formula  space group  method  remark  result  lab value
monoclinic CoMn₂F₆  C2/c  r²SCAN+U  -  V/N 11.6 A^3/atom  -
hexagonal LaAuPb  P6₃/mmc  DFT (r2SCAN)  -  net magnetization 0.00 μB per atom  -
rhombohedral Hf₂Cu₅In  R3̄m  DFT (r2SCAN)  -  net magnetization 0.00 μB per atom  -
monoclinic SmTiO₃Cl  C2/m  DFT-PBE  4f moments left out  net magnetization 0.00 μB per atom  -
orthorhombic CsH₂PO₄ (cesium dihydrogen phosphate)  Fdd2  DD-r²SCANH with spin-orbit coupling  -  calculated band gap 9.69 eV  -
monoclinic K₂MnI₆  P2₁/c  r²SCAN+U+rVV10  -  ΔE vs. competing phases 95 meV atom⁻¹  -
cubic LiIr  Pm3̄m  DFT-PBE  -  calculated band gap 0.00 eV  -
orthorhombic Be₂AlCl₃F₄  Fmmm  DFT (r2SCAN)  -  V/N 16.5 A^3/atom  -
orthorhombic CaFeO₃ (calcium ferrate(IV))  Pnma  r²SCAN+U  -  mass per unit volume 4.46 g cm⁻³; ΔE vs. competing phases -22 meV atom⁻¹; density of states at the Fermi level 0.06 per eV per atom  -
monoclinic MnF₃ (manganese(III) fluoride)  P2/c  r²SCAN+U+rVV10  -  largest local moment 4.16 μB; μ_0M 1.08 T; ferromagnetic stabilization energy relative to the lowest competing magnetic order 2.8 meV per magnetic atom  MnF3 (monoclinic, C2/c): ordered moment 4 μB (for Mn, 4.2 K)
triclinic Ba₃MoB₂O₉  P1  DFT (r2SCAN)  -  V/N 15.1 A^3/atom  -
hexagonal TlMn₃Te₄  P6₃/mmc  DFT (r2SCAN)  -  mass per unit volume 6.78 g cm⁻³; cohesive energy 3.09 eV atom⁻¹; density of states at the Fermi level 0.41 per eV per atom  -
hexagonal GdOs₃BeB  P6₃/mmc  DFT (r2SCAN)  -  enthalpy of formation -0.19 eV atom⁻¹  -
monoclinic TaMo₂O₆  Pc  r²SCAN+U  -  mass per unit volume 7.29 g cm⁻³  -
tetragonal CsKTl₂Cl₄  I4/mmm  DFT (r2SCAN)  -  enthalpy of formation -1.67 eV atom⁻¹  -
trigonal RbAc₂AsS₂  P3̄m1  r²SCAN+rVV10  the crystal is unstable  S release energy relative to solid S 3.71 eV per S atom  -
tetragonal YbNiSb₂  P4/nmm  DFT-PBE  -  enthalpy of formation -0.59 eV atom⁻¹  -
orthorhombic TiFeBC  Cmcm  DFT (r2SCAN)  -  largest local moment 2.05 μB; μ_0M 0.00 T; absolute DOS spin polarization at E_F 0.0 %; ferromagnetic stabilization energy relative to the lowest competing magnetic order -39 meV per magnetic atom  -
monoclinic MgS₂O₇ (magnesium pyrosulfate)  C2/c  DFT-PBE  -  mass per unit volume 2.47 g cm⁻³; ΔE vs. competing phases 13 meV atom⁻¹; cohesive energy 4.57 eV atom⁻¹  -
orthorhombic AgCuS (silver copper sulfide)  Cmcm  r²SCAN+rVV10  -  mass per unit volume 6.35 g cm⁻³; cohesive energy 3.62 eV atom⁻¹  density 6.26 g/cm³ (stromeyerite)
monoclinic Cu₂Hf₃F₁₅  P2/m  DFT (r2SCAN)  -  V/N 17.7 A^3/atom  -
Ca₃Fe₂Si₃O₁₂ garnet  -  r²SCAN+U  -  modulus of rigidity 88 GPa; Young modulus 222 GPa  shear modulus 90 GPa (andradite, garnet, single crystal, 298 K, 96 mol% andradite)
orthorhombic SmTeI  Pmmn  DFT-PBE  -  V/N 46.0 A^3/atom  -
tetragonal KAg₂CuO₄  P4/mmm  DFT (r2SCAN)  -  mass per unit volume 5.11 g cm⁻³; ΔE vs. competing phases 58 meV atom⁻¹; cohesive energy 3.33 eV atom⁻¹; density of states at the Fermi level 0.19 per eV per atom  -